r2SCAN ΔSCF on r2SCAN+rVV10 geometries run on α-cristobalite SiO2(101) with 4.9 single silanols per nm², O atom (in C6H15O6Si; bonded to H and O; accepting an H bond from O, donating an H bond to O) of the adsorbed product of the step O-Si(OEt)3* + O3 → O-Si(OEt)2(OCHMe-OOOH)* (earlier: Si(OEt)4 binds at O-H and loses OEt as EtOH), coverage 0.61 per nm² (remark: its lab check passed, but had no case like this; the product may have lower forms; less sure, as electrons probably drifted into a level that the hole pulls down) finished: core-level O 1s binding energy (from the vacuum level of the adsorbate-free surface, calibrated to one measured line) = 540.16 eV, core-level O 1s binding-energy shift (relative to the substrate's own line) = 2.19 eV, final-state (screening) part of the O 1s shift (relative to the substrate's own line) = -0.05 eV
r2SCAN ΔSCF on r2SCAN+rVV10 geometries run on non-crystalline InGaZnO₄ carrying 6.9 OH per nm² of surface, surface O atom (bonded to Ga, and to Zr of the adsorbate; 0.3 Å below the adsorbate-free surface's top heavy atom) beside the adsorbed product of the step O-H* + O-Zr(C5H5)(NMe2)2* → (O)2Zr(C5H5)(NMe2)* + HNMe2 (earlier: ZrCp(NMe2)3 binds at O-H and loses NMe2 as HNMe2), adsorbed at a surface density of 0.86 × 10¹⁴ per cm² (remark: its lab check passed, but had no case like this; one small patch, and a learned potential made the glass; the surface is metastable, as it has a lower form; the product may have lower forms) finished: core-level O 1s binding energy (from the vacuum level of the adsorbate-free surface, calibrated to one measured line) = 534.47 eV, core-level O 1s binding-energy shift (relative to the substrate's own line) = -0.08 eV, initial-state part of the O 1s shift (relative to the substrate's own line) = -0.22 eV, final-state (screening) part of the O 1s shift (relative to the substrate's own line) = 0.14 eV
PBEsol ΔSCF on r2SCAN+rVV10 geometries run on bare AlN(101̄0) surface, O atom (bonded to C, and to Al of the surface) of intact adsorbed hexafluoroacetylacetone (enol), adsorbed at a surface density of 1.08 × 10¹⁴ per cm² (remark: its lab check passed, but had no case like this; at best metastable, as a reacted form is lower) finished: core-level O 1s binding energy (from the vacuum level of the adsorbate-free surface, calibrated to one measured line) = 536.88 eV
PBEsol ΔSCF on r2SCAN+rVV10 geometries run on hydroxylated monoclinic HfO₂(1̄11) surface (2.3 terminal OH/nm², 2.3 bridging OH/nm²), surface O atom (bonded to Hf, and to Si of the adsorbate; accepting an H bond from O; level with the adsorbate-free surface's top heavy atom) beside the adsorbed product of the step O-Si(OEt)3* + H2O → O-Si(OH)(OEt)2* + EtOH (earlier: Si(OEt)4 binds at O-H and loses OEt as EtOH), adsorbed at a surface density of 0.76 × 10¹⁴ per cm² (remark: its lab check passed, but had no case like this; the product may have lower forms) finished: core-level O 1s binding energy (from the vacuum level of the adsorbate-free surface, calibrated to one measured line) = 535.37 eV, core-level O 1s binding-energy shift (relative to the substrate's own line) = 0.02 eV